Calculated properties

[rev-vdW-DF2] PdPtTe2 in R3m, neutral Pt-on-Te antisite (next to 3 Pd), 28-atom cell: average displacement of first-nearest-neighbor atoms away from the defect site = -0.309 angstrom, displacement d_max of the most displaced host atom = 0.322 angstrom
[PBEsol] N8 Sc5 Y3 in Pmm2: unit cell dimension a = 3.260 angstrom, unit-cell parameter b = 9.269 angstrom, lattice constant c = 6.540 angstrom
[r2SCAN] Ga1 In1 Sb2 in P-4m2, neutral Sb vacancy defect (v_Sb) (next to 2 Ga and 2 In), vs. pure elements, 24 atoms/cell (remark: doubtful: it includes the strain energy of another functional's geometry): defect formation enthalpy ΔH_f = 2.58 eV
[PBE] Ba1 O6 Sr1 Ti2 in Amm2: unit cell dimension a = 3.960 angstrom, unit-cell parameter b = 7.925 angstrom, lattice constant c = 8.226 angstrom
[r2SCAN+rVV10] Pb1 Sn3 Te4 in Pm-3m: cell volume per atom = 32.4 A^3/atom
[HSE06@PBE] Cd2 S1 Se1 (100) surface in Pmn2₁, 6.2-Å-thick slab: calculated band gap = 2.81 eV
[PET-OMat-S (machine-learned potential)] Co1 Ni3 Si8 in C2/m, neutral Ni vacancy defect (v_Ni) (site 1 of 2), vs. pure elements, 36 atoms/cell: defect formation enthalpy ΔH_f = 2.46 eV
[PBE+D3(BJ)] In4 S1 Se3 in P3m1: unit cell dimension a = 3.982 angstrom, lattice constant c = 16.56 angstrom
[PBE] GaAlO3 in R-3, (0001) surface, 13.3 Å film: ionization energy = 6.57 eV
[r2SCAN] skutterudite RhSb₃ (110) surface, 16.3-Å-thick slab: mean nearest-neighbor separation = 2.596 angstrom, slab thickness between the outermost nuclei = 15.37 angstrom, closest atom–atom distance = 2.484 angstrom
[PBE] As1 Ga1 In2 Sb2 (010) surface in Cm, 6.7-Å-thick slab: mean nearest-neighbor separation = 2.628 angstrom, slab thickness between the outermost nuclei = 5.155 angstrom, closest atom–atom distance = 2.450 angstrom
[LDA] Sn1 Ta1 Te4 in P2/m, atomically thin sheet, 2-layer stack: electron work function = 5.32 eV
[PET-OMat-S (machine-learned potential)] Zn3SSeTe in P3m1: cell volume per atom = 24.4 A^3/atom
[PET-OMat-S (machine-learned potential)] hP12-WB2 in P63/mmc, P substituting for B (site 1 of 3), 1 in 32: substitutional energy = 1.55 eV
[PBEsol] Cr1 O4 Ta1 (100) surface in Pmn2₁, 4.5-Å-thick slab: ionization energy = 5.33 eV
[PET-MAD-S 1.6 (machine-learned potential)] PtCuAl2 in P21: cell volume per atom = 13.9 A^3/atom